Computed values

We ran ωB97M-V//ωB97X-D3(BJ) on the gas-phase ion-pair formation e⁻ + Ni(OH)(acac) → Ni(acac)⁺ + OH⁻ + e⁻ (acac: acetylacetonato) (remark: not checked against measurements) and found that its thermochemical threshold E_th(0 K) is 9.07 eV.